Simulation summary

PBEsol on HSE06 geometries run on zinc-blende InP in F-43m, Au on In's site, charge +1, spin 3/2, about Td symmetry, nucleus: In with 4 P at 2.55 to 2.59 Å, 4.14 Å from the atom with the most spin, mean of 12 alike (remark: the ground state is unsure; a mean over unlike nuclei or directions; not a gapped ground state in this method; the isotropic part lacks core polarization) finished: ¹¹⁵In isotropic hyperfine constant = -2.94 MHz, b(¹¹⁵In) (A∥ = a + 2b) = 2.68 MHz
PBEsol on HSE06 geometries run on bixbyite In2O3 in Ia-3, Hg incorporated on the In sublattice, charge 0, spin 1/2, on the In site with 6 O at a mean 2.19 Å, about C2 symmetry, nucleus: In with 6 O at 2.12 to 2.23 Å, 2.23 Å from the atom with the most spin, mean of 2 alike (remark: the isotropic part lacks core polarization) finished: ¹¹⁵In isotropic hyperfine constant = -52.4 MHz, b(¹¹⁵In) (A∥ = a + 2b) = -0.56 MHz